At the HSE06 + one-dimensional multiphonon theory level, a N–Zn defect pair (N(O)–Zn(Ga)) in InGaZnO₄ (IGZO) (P2/m) (with an ordered cation distribution, O site with local environment 1 Ga + 3 In, mean neighbour distance 2.15 Å, net spin moment 1 μB when the charge is +3 and 2 μB when it is +2, in a metastable geometry when it is +2) (remark: it has rearranged away from the named sites; an unsure charge correction; from an extrapolated curve; near or past the s-wave limit, so it only shows fast capture; such values missed their lab check badly, and real capture can be far faster) shows an electron capture cross section by direct multiphonon emission at 450 K for the defect in charge state +3 of 1.4e-13 cm².